α-cristobalite SiO2(101) with 4.9 Q³ silanols/nm², C atom (in C10H31N5Ta; bonded to 3 H and N; one of 10 alike) of reacted Ta(NMe2)5 (turned into C10H31N5Ta (with H from the slab, on O)), coverage 0.61 per nm² by r2SCAN+rVV10 (remark: other products may be lower) => distance from C to its nearest bonded H neighbour 1.09 Å, d_max(C–H) 1.10 Å, internuclear distance of the carbon-nitrogen bond 1.46 Å, Δz above the uppermost heavy atom of the adsorbate-free surface 3.1 Å
amorphous Ga-Zn oxide (Ga:Zn = 2:1), O atom (bonded to 2 Ga and 2 Zn at 1.84 to 2.29 Å), defect-free, quenched sample 1 by HSE06 on r2SCAN geometries (remark: such values missed their lab check; a learned potential made the glass) => ¹⁷O quadrupolar coupling constant C_Q -3.53 MHz
c-BN, gallium dopant on a boron site, neutral, 1e20 defects/cm³ by r2SCAN + T-matrix and Boltzmann transport (remark: this method missed its lab check) => relative decrease in lattice thermal conductivity κL at room temperature 57 %, increase in thermal resistivity at room temperature 1.6 m K/kW
dissociative electron ionisation of an isolated HfFCl molecule giving neutral HfCl, F⁺ and 2 outgoing electrons by ωB97M-V//ωB97X-D3(BJ) (remark: not checked against measurements) => thermochemical threshold at 0 K 24.24 eV
a free-standing (110) film of 16 cation layers cut from zinc blende (F-43m) GaN, indexed on a 4.5 × 4.5 × 4.5 Å cell, bare by r2SCAN+rVV10 (remark: this method missed its lab check) => percentage change from bulk in the separation of cation layers 1 and 2 (labelled from the surface inwards, mean of upper and lower faces) -15.8 %, percentage change from bulk in the separation of cation layers 2 and 3 (labelled from the surface inwards, mean of upper and lower faces) 3.9 %, percentage change from bulk in the separation of cation layers 3 and 4 (labelled from the surface inwards, mean of upper and lower faces) -1.3 %, percentage change from bulk in the separation of cation layers 4 and 5 (labelled from the surface inwards, mean of upper and lower faces) 0.3 %, percentage change from bulk in the separation of cation layers 5 and 6 (labelled from the surface inwards, mean of upper and lower faces) -0.2 %, percentage change from bulk in the separation of cation layers 6 and 7 (labelled from the surface inwards, mean of upper and lower faces) -0.1 %
the reaction N2H4* → 2 NH2* on Mo(110) precovered with 1.1 PhEt per nm², 1.75 nm² cell, PhEt: ethylbenzene by r2SCAN+rVV10//rev-vdW-DF2 (remark: not checked against measurements) => reaction energy with each species adsorbed separately -2.91 eV
O3≡Ge• dangling bond near the GeO2/Ge(001) interface, 3.6 Å into the amorphous GeO2 from interface 2 by HSE06 hybrid DFT (remark: one site in one model; this method missed its lab check) => vertical charge transition level above the Ge VBM (charge -1 → 0) -0.19 eV, Franck-Condon relaxation energy in charge state 0 after the vertical transition from -1 0.80 eV, ΔQ between the relaxed geometries of charge states 0 and -1 3.8 amu^½ Å
In-substituted wurtzite Al0.75Sc0.25N (16.7% cation-site substitution), stress-free, one quasi-random Al28Sc12In8N48 cell, lowest unconstrained path found for polarization reversal in 48 formula units by r2SCAN+rVV10 => average volume per cation in the transition-state structure 24.42 Å3, c/a ratio at the transition state 1.573, calculated bandgap energy (at the transition state) 2.95 eV
InGaZnO4 (space group P2/m), vacancy of Ga next to a vacancy of O, with its cations ordered, on the O site with 2 Ga + 2 Zn neighbours at a mean 2.03 Å, net spin 1 μB at charge +2 and 2 μB at charge +1, in a metastable form at charge +1 by HSE06 hybrid DFT (remark: one charge is never the lowest (negative U); one charge would lose its carrier to a band) => mass-weighted atomic displacement between the relaxed +2 and +1 charge states 4.22 amu^½ Å, maximum atomic displacement between charge states +2 and +1 0.31 Å
Ge–Ge bond rupture on H₂O attack in aqueous medium (germanium represented by the cluster GeH(GeH3)(OH)–GeH3), 3 further explicit waters, in pure water, direct path with no adduct by ωB97M-V/C-PCM//B3LYP-D4 (remark: this method missed its lab check; ωB97M-V's barriers for Ge and SiGe are far above those from measured etch rates) => effective activation Gibbs energy at 25 °C (maximum rise above the lowest preceding minimum, reactants included) 151.2 kJ mol⁻¹, log10 of the per-bond transition state theory rate in s⁻¹ at 25 °C in pure H2O -13.7
gas-phase dissociation SiH2(OEt)⁺ → SiH2 + OEt⁺ (rearranged) by ωB97M-V//ωB97X-D3(BJ) (remark: not checked against measurements) => 0 K dissociation energy 3.05 eV
Al2Cu (space group I4/mcm), manganese diffusing by the vacancy mechanism, on Al's site, paired with a vacancy of Al by RPBE on r2SCAN geometries (remark: not checked against measurements; an upper bound; activation energies built on it missed their lab check) => barrier to migration parallel to the (110) plane 0.85 eV, Em (3D), upper bound 1.34 eV, energy of the highest solute–vacancy exchange transition state above the lowest-energy solute–vacancy pair 0.80 eV
the gas-phase dissociative ionization e⁻ + ScH(OMe)2 → Sc(OMe)2⁺ + H + 2 e⁻ by ωB97M-V//ωB97X-D3(BJ) (remark: not checked against measurements) => thermochemical threshold at 0 K 8.80 eV
NH2/H-terminated AlN(10-10) (one NH2 on each top-layer Al, one H on each top-layer N), surface N atom (bonded to H and Al, and to Hf of the adsorbate; accepting an H bond from N, donating an H bond to N; level with the adsorbate-free surface's top heavy atom) beside the adsorbed product of the step N-H* + HfCl4 → N-HfCl3* + HCl, coverage 1.08 per nm² by PBEsol ΔSCF on r2SCAN+rVV10 geometries (remark: its lab check passed, but had no case like this; the product may have lower forms) => N 1s binding energy (referenced to the vacuum level of the adsorbate-free surface, calibrated to one measured line) 400.79 eV, binding energy offset of the nitrogen 1s photoemission peak from the substrate's own peak -0.15 eV
the gas-phase ion-pair formation e⁻ + CF3CH=CF2 → CF3CHCF⁺ (rearranged) + F⁻ + e⁻, parent molecule: 1,1,3,3,3-pentafluoropropene by r2SCAN-D4//ωB97X-D3(BJ) (remark: not checked against measurements) => thermochemical threshold at 0 K 8.96 eV
Si(111) with one F on each top Si atom, etch step (*Si)3Si• + CH2F2(g) → (*Si)3SiF + CH2F(g) (the dangling bond taking F from CH2F2), 1.15 nm² cell by RPBE//r2SCAN+rVV10 (remark: not checked against measurements) => E_ads before reaction (negative = bound) 0.05 eV, overall reaction energy, separated reactants to separated products -0.38 eV, energy change from the separated reactants to the products as adsorbed, desorption not included -0.35 eV, reaction energy of the product desorption step -0.03 eV
amorphous HfO2 with 6.7 OH per 100 Å² of surface, (cyclopentadienyl)tris(dimethylamido)hafnium adsorbed on a full inhibitor layer of ethanethiol (bound by EtSH + OH* → C2H5S* + H2O; 3.3 per nm²), 1.19 nm² cell by r2SCAN+rVV10 (remark: not checked against measurements; one patch of a glass that a learned potential made) => energy of molecular adsorption, with negative values meaning bound -0.89 eV
alpha-Ga2O3 (space group R-3c), vacancy on Ga's site, charge -3, no free-carrier scattering, 1e20 defects/cm³ by HSE06 (partly with r2SCAN force constants) + T-matrix and Boltzmann transport (remark: the same calculation in r2SCAN missed its lab check on dopants that give free carriers; the defect's scattering is probably a little low; the change in the bonds probably reaches beyond the atoms calculated; a lower structure may have been missed; this charge state may not be the stable one) => average rate of phonon scattering by defects at 1.5 THz 4.2 ns⁻¹, average rate of phonon scattering by defects at 2 THz 13 ns⁻¹, average rate of phonon scattering by defects at 3 THz 120 ns⁻¹, average rate of phonon scattering by defects at 4 THz 130 ns⁻¹, average rate of phonon scattering by defects at 6 THz 140 ns⁻¹, average rate of phonon scattering by defects at 8 THz 210 ns⁻¹
a-InGaZnO (In:Ga:Zn = 3:1:2), O atom (neighbours Zn at 1.95 Å (which has 3 O), In at 2.17 Å (6 O), In at 2.20 Å (6 O), In at 2.23 Å (6 O); 2.58 Å from the defect) at interstitial H (charge 0; as H on metal; nearest metals Zn at 1.7 Å, Zn at 1.8 Å, Zn at 3.0 Å, In at 3.6 Å and In at 3.7 Å) by HSE06 on r2SCAN geometries (remark: a learned potential made the glass; the structure isn't a minimum in HSE06; this form is never the stable one in HSE06) => isotropic ¹⁷O hyperfine constant a_iso -15.9 MHz, ¹⁷O HFC tensor principal value of least magnitude 4.4 MHz, ¹⁷O hyperfine coupling Ayy (intermediate-magnitude principal value) 4.5 MHz, principal ¹⁷O HFCC (largest in magnitude) -56.4 MHz
amorphous In-Ga-Zn oxide (In:Ga:Zn = 1:1:2), O atom (neighbours Zn at 1.94 Å (which has 4 O), Zn at 1.97 Å (4 O), In at 2.17 Å (6 O)), defect-free, quenched sample 1, 1 eV broadening, energy scale calibrated to ZnO's measured peak by LAK with a full core hole on r2SCAN geometries (remark: such values missed their lab check; a learned potential made the glass) => oxygen K-edge XAS onset (0.25 Mb cross-section threshold) 531.31 eV, O K-edge XAS centroid (528–548 eV) 538.12 eV, O K-edge NEXAFS peak position (1st of 3) 533.7 eV, energy position of oxygen K-edge XANES peak 2 of 3 537.9 eV, O K-edge absorption peak energy (3rd of 3 peaks) 544.9 eV
polar orthorhombic (Pca21) HfO2 with Ba on 3.12% of the cation sites and compensating vacancies on 1.56% of the O sites, (111) film at +3% biaxial strain, one quasi-random Hf31BaO63 cell by GGA-PBEsol (remark: not checked against measurements) => average clamped static dielectric constant 28.2, clamped out-of-plane dielectric constant of the film (static) 24.8, average high-frequency dielectric constant ε∞ 5.08, κ along the long axis a (static, fixed strain) 22.7, ε22^S (static) 29.8, low-frequency dielectric constant along [001], the polar axis, at constant strain 31.9
clean NiAl(110), Cl atom (in Cl3Si; bonded to Si, and to Al of the surface) of reacted SiCl4 (split into Cl3Si (on Al and Ni) and Cl (on Al and Ni)), coverage 1.08 per nm² by PBEsol ΔSCF on r2SCAN+rVV10 geometries (remark: not checked against measurements; other products may be lower) => ΔEB(Cl 2p3/2) relative to Si-bonded Cl in SiCl4 gas with the surface's pre-adsorption work function added -2.68 eV
gas-phase reaction Cd(NEtMe)2 → CdH(NEtMe) + MeN=CHMe by transition-state theory on r2SCAN-D4//PBE0-D3(BJ) (remark: not checked against measurements) => log10 of the first-order rate coefficient at the high-pressure limit, in s⁻¹, at 200 °C -4.6, log10 of the first-order rate coefficient at the high-pressure limit, in s⁻¹, at 300 °C -1.5, log10 of the first-order rate coefficient at the high-pressure limit, in s⁻¹, at 400 °C 0.7
S-covered Cu(110) at a coverage of 8.4 S atoms/nm², starting from the clean surface, 0.72 nm² cell by RPBE//r2SCAN+rVV10 (remark: a rebuilt layer, which a real surface needn't reach; r2SCAN+rVV10 missed its lab check on level shifts) => work function (WF) 5.04 eV, work function change relative to the unmodified surface 0.74 eV